Computed values

scheelite-type CaMoO$_{4}$, Lu dopant on a Mo site, 25% Lu doping
functional: SOGGA11
net spin magnetic moment per cell: 3 Bohr magnetons
highest spin moment of any atom: 0.599 Bohr magnetons

monoclinic lead cadmium sulfide PbCd$_{3}$S$_{4}$ (space group Pm), neutral Cd vacancy defect (site 1 of 3), cell size N$_{atoms}$ = 32
functional: DFT-PBEsol
remark: doubtful: the moment doesn't fit the electron count, so bands are partly filled on this k-mesh
net spin magnetic moment per cell: 1.88 Bohr magnetons
highest spin moment of any atom: 0.402 Bohr magnetons

layered perovskite Sr$_{2}$TiO$_{4}$, Cd dopant on a Ti site, on 1 of 5 sublattice sites
functional: r2SCAN+rVV10
net spin magnetic moment per cell: 2 Bohr magnetons
highest spin moment of any atom: 0.317 Bohr magnetons

Fr2TaSCl5 (space group I4mm), Se substituting for Cl (site 1 of 2), 1 in 20
functional: BEEF-vdW
net spin magnetic moment per cell: 1.002 Bohr magnetons
highest spin moment of any atom: 0.517 Bohr magnetons

rock-salt SrO (space group Fm-3m), Er substituting for Sr, 25% Er
functional: DFT-PBEsol
remark: doubtful
net spin magnetic moment per cell: 2.144 Bohr magnetons
highest spin moment of any atom: 2.269 Bohr magnetons

triclinic Ag3 Mn1 O8 P2 (space group P$\bar{1}$), neutral native O interstitial, cell size N$_{atoms}$ = 42
functional: DFT-r2SCAN
remark: doubtful: the run may have ended in a false, metastable or unconverged electronic or spin state
net spin magnetic moment per cell: 14 Bohr magnetons

rhombohedral LaGaO3 (space group R-3c), Sr substituting for La, 1 in 8
functional: DFT-r2SCAN
remark: doubtful
net spin magnetic moment per cell: 0.335 Bohr magnetons
highest spin moment of any atom: 0.024 Bohr magnetons

orthorhombic Ag2 Cd1 S4 Si1 (space group Pmn2$_{1}$), As dopant on a Cd site, on 1 of 4 sublattice sites
functional: r2SCAN+D3(BJ)
net spin magnetic moment per cell: 1 Bohr magnetons
highest spin moment of any atom: 0.280 Bohr magnetons

rock-salt MgSe (space group Fm-3m), Sn substituting for Se, 1 in 27
functional: AM05
net spin magnetic moment per cell: 1.999 Bohr magnetons
highest spin moment of any atom: 0.765 Bohr magnetons

Hf2 S4 Te2 V1, N dopant on a S site (next to 1 Hf and 2 V) in a sheet, on 1 of 12 sublattice sites
functional: DFT-HSE06
net spin magnetic moment per cell: 4 Bohr magnetons
highest spin moment of any atom: 1.775 Bohr magnetons

cubic potassium strontium rhodium hydride KSrRhH$_{6}$ (space group F$\bar{4}$3m), neutral Rh vacancy defect, cell size N$_{atoms}$ = 36
functional: TASK
remark: doubtful
net spin magnetic moment per cell: 0.479 Bohr magnetons
highest spin moment of any atom: 0.064 Bohr magnetons

monoclinic Cu1 O7 P2 Zn1 (space group C2), As dopant on an O site (site 1 of 4), on 1 of 28 sublattice sites
functional: BEEF-vdW
net spin magnetic moment per cell: 3 Bohr magnetons
highest spin moment of any atom: 0.642 Bohr magnetons

RbHgGaF6 (space group P312), neutral F vacancy, 27-atom cell
functional: DFT-r2SCAN
net spin magnetic moment per cell: 1 Bohr magnetons
highest spin moment of any atom: 0.293 Bohr magnetons

3R delafossite YCuO$_{2}$, Ca dopant on an Y site, on 1 of 7 sublattice sites
functional: DFT-PBEsol
remark: doubtful: the moment doesn't fit the electron count, so bands are partly filled on this k-mesh
net spin magnetic moment per cell: 0.549 Bohr magnetons
highest spin moment of any atom: 0.057 Bohr magnetons

monoclinic O3 S1 (space group P2$_{1}$/c), vanadium dopant on a S site, on 1 of 8 sublattice sites
functional: OFR2
net spin magnetic moment per cell: 1 Bohr magnetons
highest spin moment of any atom: 0.634 Bohr magnetons

2H-AgNiO$_{2}$ (space group P6$_{3}$/mmc), neutral Ni vacancy defect, cell size N$_{atoms}$ = 32
functional: DFT-HSE06
net spin magnetic moment per cell: 4 Bohr magnetons

InGa4NAs4 (space group Cm), neutral As-on-Ga antisite (site 4 of 4), 30-atom cell
functional: GAM
remark: doubtful: the k-mesh, or the interpolation on it, may be too coarse
net spin magnetic moment per cell: 0.222 Bohr magnetons
highest spin moment of any atom: 0.022 Bohr magnetons

orthorhombic sodium gallium bromide NaGaBr$_{4}$ (space group Pnma), neutral Na vacancy defect, cell size N$_{atoms}$ = 24
functional: DFT-HSE06
net spin magnetic moment per cell: 1 Bohr magnetons

orthorhombic molybdenum oxide MoO$_{3}$ (space group Pnna), N dopant on an O site (next to 2 Mo), on 1 of 24 sublattice sites
functional: DFT-PBEsol
net spin magnetic moment per cell: 1 Bohr magnetons
highest spin moment of any atom: 0.525 Bohr magnetons

orthorhombic Cu$_{2}$CdGeS$_{4}$, Br dopant on a S site (site 2 of 3), on 1 of 16 sublattice sites
functional: optPBE-vdW
net spin magnetic moment per cell: 0.926 Bohr magnetons
highest spin moment of any atom: 0.191 Bohr magnetons

BaFe2B2O7 (space group R32), Mn substituting for Fe, 1 in 6
functional: DFT-r2SCAN
remark: not the ground state
net spin magnetic moment per cell: 29 Bohr magnetons
highest spin moment of any atom: 4.083 Bohr magnetons

In2Al2PSb3 (space group Pm), neutral Sb vacancy (site 1 of 3), 32-atom cell
functional: DFT (LDA)
remark: doubtful
net spin magnetic moment per cell: 0.010 Bohr magnetons
highest spin moment of any atom: 0.001 Bohr magnetons

Hf2CrN3 (space group P-3m1), Co substituting for Cr, 1 in 8
functional: DFT-HSE06
net spin magnetic moment per cell: 18.2 Bohr magnetons
highest spin moment of any atom: 2.408 Bohr magnetons

stannite-type CuMn2InSe4 (space group I-42m), Fe substituting for Mn, 1 in 8
functional: DFT-r2SCAN
net spin magnetic moment per cell: 1 Bohr magnetons
highest spin moment of any atom: 4.353 Bohr magnetons